{"compound": "In4Ga4AsP7", "space_group": "Pm", "method": "PET-OMAD-S+D3(BJ) (machine-learned potential)", "formation energy [eV per atom]": -0.24}